Computed values

According to RPBE on r²SCAN geometries, vacancy-assisted Cu migration in nickel monoaluminide (Pm-3m) (on the Ni sublattice, in a pair with one Ni vacancy) (remark: the same calculation in r2SCAN missed its lab check; an upper bound) has an E$_{a}$ for diffusion at constant c$_{v}$ of 2.42 eV.

At the r2SCAN level, vacancy-assisted Ni migration in ruthenium monoaluminide (Pm-3m) (on the Al sublattice, in a pair with one Al vacancy) (remark: this method missed its lab check; a lower, disordered structure isn't counted; an upper bound; the vacancy wasn't relaxed in its final electronic state) shows an E$_{a}$ for diffusion at constant c$_{v}$ of 3.28 eV.